Computed values

We ran r²SCAN with semicore states on an In atom (bonded to 5 O at 2.08 to 2.20 Å) in amorphous indium zinc oxide with an atomic In:Zn ratio of 2:1 (defect-free, melt-quenched sample 8) (remark: such values missed their lab check, which had only other elements; a learned potential made the glass) and found that its ¹¹⁵In quadrupole coupling C_Q (eQV_zz/h) is 149 MHz. When an In atom (bonded to 5 O and 1 H; to 6 O without the defect; 2.20 Å from the defect) at an O vacancy holding one H (charge +1; as H on metal; the missing O was bonded to 1 In and 3 Zn; nearest metals Zn at 1.7 Å, Zn at 2.2 Å, In at 2.2 Å, Zn at 2.5 Å and Zn at 3.2 Å) in amorphous indium zinc oxide with an atomic In:Zn ratio of 1:3 is calculated with LAK on r²SCAN geometries (remark: such values missed their lab check, which had only other elements; a learned potential made the glass; the sign means little, as η is near 1), the ¹¹⁵In quadrupole coupling C_Q (eQV_zz/h) is 220 MHz. We ran r²SCAN with semicore states on an In atom (bonded to 6 O at 2.04 to 2.47 Å) in amorphous indium zinc oxide with an atomic In:Zn ratio of 5:1 (defect-free, melt-quenched sample 6) (remark: such values missed their lab check, which had only other elements; a learned potential made the glass) and found that its ¹¹⁵In quadrupole coupling C_Q (eQV_zz/h) is -230 MHz. We ran LAK on r²SCAN geometries on an In atom (with a share of the trapped electrons; neighbours O at 2.12, 2.13, 2.14 and 2.24 Å; nearest metal Zn at 2.66 Å; 3.12 Å from the defect) at interstitial H (charge -1; as a hydroxyl; nearest metals In at 2.5 Å, In at 2.7 Å, In at 2.8 Å, In at 2.8 Å and In at 3.1 Å) in amorphous indium zinc oxide with an atomic In:Zn ratio of 1:1 (remark: such values missed their lab check, which had only other elements; a learned potential made the glass; it may ionize in a larger cell; metals trap two of the electrons, and in HSE06 such forms are almost never as stable as charge +1) and found that its ¹¹⁵In quadrupole coupling C_Q (eQV_zz/h) is -134 MHz and its η (EFG) is 0.67. When an In atom (bonded to 5 O; to 6 O without the defect; 2.83 Å from the defect) at interstitial H (charge -1; as H on metal; nearest metals In at 2.0 Å, In at 2.1 Å, In at 2.4 Å, In at 2.8 Å and In at 3.3 Å) in In2O3 in the amorphous phase is calculated with r2SCAN (remark: such values missed their lab check, which had only other elements; a learned potential made the glass; usually not the lowest form at this charge), the ¹¹⁵In quadrupole coupling C_Q (eQV_zz/h) is 227 MHz and the η (EFG) is 0.51. When an In atom (bonded to 5 O; 3.91 Å from the defect) at interstitial H (charge -1; as H on metal; nearest metals Zn at 1.6 Å, In at 1.8 Å, Zn at 2.3 Å, Zn at 3.3 Å and In at 3.4 Å) in amorphous In-Zn oxide (In:Zn = 1:2) is calculated with LAK on r²SCAN geometries (remark: such values missed their lab check, which had only other elements; a learned potential made the glass; usually not the lowest form at this charge), the ¹¹⁵In quadrupole coupling C_Q (eQV_zz/h) is 210 MHz. When an In atom (bonded to 6 O; to 5 O without the defect; 3.57 Å from the defect) at interstitial H (charge -1; as H on metal; nearest metals In at 1.9 Å, In at 2.0 Å, Zn at 2.3 Å, Zn at 2.8 Å and In at 3.2 Å) in a-InGaZnO (In:Ga:Zn = 3:1:2) is calculated with LAK on r²SCAN geometries (remark: such values missed their lab check, which had only other elements; a learned potential made the glass; usually not the lowest form at this charge), the ¹¹⁵In quadrupole coupling C_Q (eQV_zz/h) is -356 MHz. When an In atom (bonded to 5 O and 1 H; to 6 O without the defect; 1.99 Å from the defect) at an O vacancy holding two H (charge +2; as one H on metal and a hydroxyl; the missing O was bonded to 2 In, 1 Ga and 1 Zn; nearest metals Zn at 2.0 Å, In at 2.2 Å, In at 2.3 Å, Ga at 2.5 Å and In at 3.4 Å) in amorphous In-Ga-Zn oxide (In:Ga:Zn = 1:2:1) is calculated with r2SCAN (remark: such values missed their lab check, which had only other elements; a learned potential made the glass), the ¹¹⁵In quadrupole coupling C_Q (eQV_zz/h) is 165 MHz and the η (EFG) is 0.39. When an In atom (bonded to 6 O; 3.89 Å from the defect) at an O vacancy with one H 3.2 Å away (charge -1; as H on metal; the missing O was bonded to 2 In, 1 Ga and 1 Zn; the metals nearest to the vacant site are Ga at 1.5 Å, In at 1.9 Å, In at 2.1 Å, Ga at 3.7 Å and In at 3.8 Å) in amorphous In-Ga-Zn oxide (In:Ga:Zn = 4:1:1) is calculated with HSE06 on r²SCAN geometries (remark: such values missed their lab check, which had only other elements; a learned potential made the glass; it may ionize in a larger cell; metals trap two of the electrons, and in HSE06 such forms are almost never as stable as charge +1; includes a lasting rearrangement of the glass), the ¹¹⁵In quadrupole coupling C_Q (eQV_zz/h) is 205 MHz. When an In atom (bonded to 5 O; to 6 O without the defect; 3.53 Å from the defect) at interstitial H (charge +1; as a hydroxyl; nearest metals Zn at 2.5 Å, In at 2.7 Å, Zn at 2.7 Å, In at 2.8 Å and In at 3.5 Å) in amorphous In-Ga-Zn oxide (In:Ga:Zn = 2:1:2) is calculated with LAK on r²SCAN geometries (remark: such values missed their lab check, which had only other elements; a learned potential made the glass; includes a lasting rearrangement of the glass; the sign means little, as η is near 1), the ¹¹⁵In quadrupole coupling C_Q (eQV_zz/h) is 330 MHz. When an In atom (bonded to 6 O; 3.22 Å from the defect) at an O vacancy (charge 0; the missing O was bonded to 2 In and 1 Ga; nearest metals Ga at 1.7 Å, In at 1.9 Å, In at 2.4 Å, In at 3.0 Å and Ga at 3.1 Å) in amorphous indium gallium oxide with an atomic In:Ga ratio of 2:1 is calculated with LAK on r²SCAN geometries (remark: such values missed their lab check, which had only other elements; a learned potential made the glass; the sign means little, as η is near 1), the ¹¹⁵In quadrupole coupling C_Q (eQV_zz/h) is -230 MHz. When an In atom (with a share of the trapped electrons; neighbours O at 2.17, 2.31 and 2.47 Å; nearest metal Ga at 2.87 Å; 1.45 Å from the defect) at an O vacancy with one H 2.0 Å away (charge -1; as H on metal; the missing O was bonded to 1 In and 2 Ga; the metals nearest to the vacant site are In at 1.5 Å, Ga at 2.0 Å, Ga at 2.6 Å, Zn at 3.3 Å and Ga at 3.4 Å) in a-InGaZnO (In:Ga:Zn = 2:3:1) is calculated with r2SCAN (remark: such values missed their lab check, which had only other elements; a learned potential made the glass; it may ionize in a larger cell; metals trap two of the electrons, and in HSE06 such forms are almost never as stable as charge +1; the sign means little, as η is near 1), the ¹¹⁵In quadrupole coupling C_Q (eQV_zz/h) is 281 MHz and the η (EFG) is 0.97. We ran HSE06 on r²SCAN geometries on an In atom (bonded to 4 O; to 5 O without the defect; 2.52 Å from the defect) at an O vacancy holding one H (charge +1; as H on metal; the missing O was bonded to 3 In and 1 Ga; nearest metals Ga at 1.9 Å, In at 2.3 Å, In at 2.5 Å, In at 2.8 Å and In at 3.5 Å) in a-InGaZnO (In:Ga:Zn = 10:1:1) (remark: such values missed their lab check, which had only other elements; a learned potential made the glass) and found that its ¹¹⁵In quadrupole coupling C_Q (eQV_zz/h) is 260 MHz. We ran r²SCAN with semicore states on an In atom (bonded to 5 O at 2.09 to 2.18 Å) in amorphous indium zinc oxide with an atomic In:Zn ratio of 1:5 (defect-free, melt-quenched sample 5) (remark: such values missed their lab check, which had only other elements; a learned potential made the glass) and found that its ¹¹⁵In quadrupole coupling C_Q (eQV_zz/h) is 232 MHz. We ran r2SCAN on an In atom (bonded to 6 O; 2.52 Å from the defect) at interstitial H (charge -1; as a hydroxyl; nearest metals In at 2.5 Å, Ga at 2.7 Å, In at 2.8 Å, In at 2.8 Å and In at 3.1 Å) in amorphous indium gallium oxide with an atomic In:Ga ratio of 3:1 (remark: such values missed their lab check, which had only other elements; a learned potential made the glass; metals trap two of the electrons, and in HSE06 such forms are almost never as stable as charge +1) and found that its ¹¹⁵In quadrupole coupling C_Q (eQV_zz/h) is -268 MHz and its η (EFG) is 0.83. When an In atom (bonded to 5 O; to 6 O without the defect; 3.49 Å from the defect) at an O vacancy with one H 4.6 Å away (charge +1; as H on metal; the missing O was bonded to 1 In and 3 Zn; the metals nearest to the vacant site are Zn at 1.9 Å, Zn at 2.3 Å, In at 2.6 Å, Zn at 2.9 Å and Ga at 3.2 Å) in amorphous InGaZnO4 (cooled at 270 K/ps) is calculated with HSE06 on r²SCAN geometries (remark: such values missed their lab check, which had only other elements; a learned potential made the glass; includes a lasting rearrangement of the glass), the ¹¹⁵In quadrupole coupling C_Q (eQV_zz/h) is 374 MHz. We ran HSE06 on r²SCAN geometries on an In atom (bonded to 6 O; 3.96 Å from the defect) at interstitial H (charge +1; as a hydroxyl; nearest metals Ga at 2.4 Å, In at 2.6 Å, Ga at 2.6 Å, In at 2.9 Å and In at 2.9 Å) in amorphous In-Ga-Zn oxide (In:Ga:Zn = 3:1:1) (remark: such values missed their lab check, which had only other elements; a learned potential made the glass; the sign means little, as η is near 1) and found that its ¹¹⁵In quadrupole coupling C_Q (eQV_zz/h) is -234 MHz. When an In atom (bonded to 6 O; 3.76 Å from the defect) at an O vacancy (charge +2; the missing O was bonded to 1 In and 2 Ga; nearest metals Ga at 2.1 Å, In at 2.3 Å, Ga at 3.1 Å, Ga at 3.5 Å and In at 3.6 Å) in amorphous indium gallium oxide with an atomic In:Ga ratio of 1:5 is calculated with HSE06 on r²SCAN geometries (remark: such values missed their lab check, which had only other elements; a learned potential made the glass), the ¹¹⁵In quadrupole coupling C_Q (eQV_zz/h) is 389 MHz. When an In atom (bonded to 5 O at 2.10 to 2.18 Å) in a-InGaZnO (In:Ga:Zn = 1:3:6) (defect-free, melt-quenched sample 5) is calculated with LAK on r²SCAN geometries (remark: such values missed their lab check, which had only other elements; a learned potential made the glass), the ¹¹⁵In quadrupole coupling C_Q (eQV_zz/h) is 327 MHz. When an In atom (with a share of the trapped electrons; neighbours O at 2.10, 2.15, 2.18 and 2.58 Å; nearest metal Zn at 2.65 Å; 4.13 Å from the defect) at interstitial H (charge -1; as a hydroxyl; nearest metals Zn at 2.5 Å, Zn at 2.6 Å, Ga at 2.6 Å, Zn at 2.7 Å and Zn at 3.0 Å) in a-InGaZnO (In:Ga:Zn = 5:1:6) is calculated with HSE06 on r²SCAN geometries (remark: such values missed their lab check, which had only other elements; a learned potential made the glass; it may ionize in a larger cell; metals trap two of the electrons, and in HSE06 such forms are almost never as stable as charge +1; includes a lasting rearrangement of the glass), the ¹¹⁵In quadrupole coupling C_Q (eQV_zz/h) is -297 MHz and the η (EFG) is 0.65. We ran LAK on r²SCAN geometries on an In atom (bonded to 5 O at 2.07 to 2.20 Å) in a-InGaZnO (In:Ga:Zn = 1:1:2) (defect-free, melt-quenched sample 7) (remark: such values missed their lab check, which had only other elements; a learned potential made the glass) and found that its ¹¹⁵In quadrupole coupling C_Q (eQV_zz/h) is 126 MHz. We ran LAK on r²SCAN geometries on an In atom (bonded to 6 O; 3.37 Å from the defect) at an O vacancy (charge +2; the missing O was bonded to 1 In, 1 Ga and 2 Zn; nearest metals Ga at 2.3 Å, Zn at 2.3 Å, Zn at 2.5 Å, In at 2.6 Å and Zn at 3.1 Å) in amorphous In-Ga-Zn oxide (In:Ga:Zn = 3:2:1) (remark: such values missed their lab check, which had only other elements; a learned potential made the glass) and found that its ¹¹⁵In quadrupole coupling C_Q (eQV_zz/h) is 264 MHz. We ran LAK on r²SCAN geometries on an In atom (bonded to 5 O; 3.78 Å from the defect) at an O vacancy holding one H (charge -1; as H on metal; the missing O was bonded to 2 Ga and 1 Zn; nearest metals Zn at 1.6 Å, Ga at 1.7 Å, Ga at 1.9 Å, Ga at 3.2 Å and Ga at 3.2 Å) in amorphous In-Ga-Zn oxide (In:Ga:Zn = 1:4:1) (remark: such values missed their lab check, which had only other elements; a learned potential made the glass; metals trap two of the electrons, and in HSE06 such forms are almost never as stable as charge +1) and found that its ¹¹⁵In quadrupole coupling C_Q (eQV_zz/h) is -289 MHz. When an In atom (bonded to 4 O; 2.86 Å from the defect) at an O vacancy with one H 2.7 Å away (charge -1; as H on metal; the missing O was bonded to 1 In, 1 Ga and 1 Zn; the metals nearest to the vacant site are Zn at 1.8 Å, In at 1.8 Å, In at 2.8 Å, In at 2.9 Å and Ga at 3.1 Å) in a-InGaZnO (In:Ga:Zn = 4:2:3) is calculated with LAK on r²SCAN geometries (remark: such values missed their lab check, which had only other elements; a learned potential made the glass; metals trap two of the electrons, and in HSE06 such forms are almost never as stable as charge +1), the ¹¹⁵In quadrupole coupling C_Q (eQV_zz/h) is 300 MHz. When an In atom (bonded to 6 O; 2.67 Å from the defect) at interstitial H (charge -1; as a hydroxyl; nearest metals Ga at 2.3 Å, In at 2.7 Å, Zn at 2.7 Å, In at 2.9 Å and In at 3.0 Å) in a-InGaZnO (In:Ga:Zn = 2:1:3) is calculated with HSE06 on r²SCAN geometries (remark: such values missed their lab check, which had only other elements; a learned potential made the glass; the structure isn't a minimum in HSE06; it may ionize in a larger cell; metals trap two of the electrons, and in HSE06 such forms are almost never as stable as charge +1), the ¹¹⁵In quadrupole coupling C_Q (eQV_zz/h) is -338 MHz. When an In atom (with a share of the trapped electrons; neighbours O at 2.12, 2.14, 2.31 and 2.56 Å; nearest metal In at 2.83 Å; 1.66 Å from the defect) at an O vacancy holding one H (charge -1; as H on metal; the missing O was bonded to 2 In and 2 Zn; nearest metals In at 1.7 Å, In at 2.0 Å, Zn at 2.3 Å, Zn at 2.9 Å and Ga at 3.6 Å) in amorphous In-Ga-Zn oxide (In:Ga:Zn = 5:1:3) is calculated with HSE06 on r²SCAN geometries (remark: such values missed their lab check, which had only other elements; a learned potential made the glass; it may ionize in a larger cell; metals trap two of the electrons, and in HSE06 such forms are almost never as stable as charge +1; the sign means little, as η is near 1), the ¹¹⁵In quadrupole coupling C_Q (eQV_zz/h) is 318 MHz and the η (EFG) is 0.85. When an In atom (bonded to 5 O; to 6 O without the defect; 2.41 Å from the defect) at an O vacancy (charge 0; the missing O was bonded to 1 In and 3 Zn; nearest metals Zn at 1.5 Å, Zn at 1.6 Å, Zn at 1.6 Å, In at 2.4 Å and Zn at 3.6 Å) in a-InGaZnO (In:Ga:Zn = 1:1:4) is calculated with HSE06 on r²SCAN geometries (remark: such values missed their lab check, which had only other elements; a learned potential made the glass), the ¹¹⁵In quadrupole coupling C_Q (eQV_zz/h) is -231 MHz.